Computed values

With r²SCAN, we obtain for Ti2Co4Ga3 (P-3m1) an electric field gradient Vzz at Ti of 1.56 ×10²¹ V/m², a (Vxx − Vyy)/Vzz at the Ti site of 0.00, a magnitude of e²qQ/h at the Ti site of 9.30 MHz and a Ti NQR frequency ν_NQR (highest line) of 1.99 MHz.
Calculations on V2MnRh3 (Cmmm) with r²SCAN yield an electric field gradient Vzz at V of 0.46 ×10²¹ V/m², a (Vxx − Vyy)/Vzz at the V site of 0.57, a magnitude of e²qQ/h at the V site of 0.581 MHz, a V NQR frequency ν_NQR (highest line) of 0.120 MHz, an electric field gradient Vzz at Mn of 0.79 ×10²¹ V/m² and a (Vxx − Vyy)/Vzz at the Mn site of 0.56.
Calculations on Zr6InSn (P-6m2) with r²SCAN yield an electric field gradient Vzz at In of 0.85 ×10²¹ V/m², a (Vxx − Vyy)/Vzz at the In site of 0.00, a magnitude of e²qQ/h at the In site of 15.9 MHz, an In NQR frequency ν_NQR (highest line) of 2.65 MHz, an electric field gradient Vzz at Sn of 0.67 ×10²¹ V/m² and a (Vxx − Vyy)/Vzz at the Sn site of 0.00.
With r2SCAN+rVV10, we obtain for Ag3Ga3SiSe8 (P-4) an electric field gradient Vzz at Si of 1.00 ×10²¹ V/m² and a (Vxx − Vyy)/Vzz at the Si site of 0.00.